{"compound": "As2 Se2 Te1", "space_group": "C2/m, no. 12", "method": "r2SCAN", "net spin moment [Bohr magnetons per atom]": 0.00}
{"compound": "O1 Si1 Sr3", "space_group": "Pnma, no. 62", "method": "r²SCAN+rVV10", "net spin moment [Bohr magnetons per atom]": 0.00}
{"compound": "Au1 S2 Sc1", "space_group": "P6₃/mmc, no. 194", "method": "r²SCAN+rVV10", "net spin moment [Bohr magnetons per atom]": 0.00}
{"compound": "Mg2Mn3AlS8", "space_group": "C2/m", "method": "r2SCAN", "remark": "the magnetic order is undecided", "net spin moment [Bohr magnetons per atom]": 0.27}
{"compound": "ordered Zr₀.₅Ti₁.₅Ge", "space_group": "I4mm, no. 107", "method": "r2SCAN", "net spin moment [Bohr magnetons per atom]": 0.00}
{"compound": "Sr1 Te2", "space_group": "I4/mcm, no. 140", "method": "r²SCAN+rVV10", "net spin moment [Bohr magnetons per atom]": 0.00}
{"compound": "N5 Pr6", "space_group": "C2/m, no. 12", "method": "r2SCAN", "remark": "4f moments left out; the magnetic order is undecided", "net spin moment [Bohr magnetons per atom]": 0.09}
{"compound": "Cu1 Ga1 Zr4", "space_group": "P4/mcc, no. 124", "method": "r2SCAN", "remark": "the magnetic order is undecided", "net spin moment [Bohr magnetons per atom]": 0.15}
{"compound": "I2 In1", "space_group": "Pnna, no. 52", "method": "HSE06+D3", "net spin moment [Bohr magnetons per atom]": 0.00}
{"compound": "O1 Se1 Zn2", "space_group": "I4̄2d, no. 122", "method": "r2SCAN", "net spin moment [Bohr magnetons per atom]": 0.00}
{"compound": "S1 Se1 Si1", "space_group": "P2₁/c, no. 14", "method": "HSE06+D3", "net spin moment [Bohr magnetons per atom]": 0.00}
{"compound": "Al1 Cu1 Hg2 Se4", "space_group": "I4̄, no. 82", "method": "r²SCAN+rVV10", "net spin moment [Bohr magnetons per atom]": 0.00}
{"compound": "Ba1 N2 Th1", "space_group": "P6₃/mmc, no. 194", "method": "r2SCAN", "net spin moment [Bohr magnetons per atom]": 0.00}
{"compound": "Ba2 O3 Pb1", "space_group": "P1̄, no. 2", "method": "HSE06", "net spin moment [Bohr magnetons per atom]": 0.00}
{"compound": "Mo2 O3", "space_group": "C2/m, no. 12", "method": "r2SCAN", "net spin moment [Bohr magnetons per atom]": 0.00}
{"compound": "Ag1 B1 Se2", "space_group": "C2, no. 5", "method": "r²SCAN+rVV10", "net spin moment [Bohr magnetons per atom]": 0.00}
{"compound": "In1 Mg2 N4 Sb1", "space_group": "Pmn2₁, no. 31", "method": "HSE06", "net spin moment [Bohr magnetons per atom]": 0.00}
{"compound": "Ca2 S1 Te2 Zn1", "space_group": "Cmc2₁, no. 36", "method": "HSE06", "net spin moment [Bohr magnetons per atom]": 0.00}
{"compound": "C₄H₇AsO₂S₂", "space_group": "P2₁2₁2₁, no. 19", "method": "r²SCAN+rVV10", "net spin moment [Bohr magnetons per atom]": 0.00}
{"compound": "As1 F1 Mn1 Sr1", "space_group": "P4/nmm, no. 129", "method": "r2SCAN", "net spin moment [Bohr magnetons per atom]": 0.00}
{"compound": "Ge2 Mn13", "space_group": "P1̄, no. 2", "method": "r2SCAN", "net spin moment [Bohr magnetons per atom]": 0.00}
{"compound": "KCu3Te3", "space_group": "R-3", "method": "r2SCAN", "net spin moment [Bohr magnetons per atom]": 0.00}
{"compound": "Ga3 Pt1 Sc4", "space_group": "Im3̄m, no. 229", "method": "r2SCAN", "net spin moment [Bohr magnetons per atom]": 0.00}
{"compound": "Cl1 N1 O1", "space_group": "P2₁/c, no. 14", "method": "optB86b-vdW", "net spin moment [Bohr magnetons per atom]": 0.00}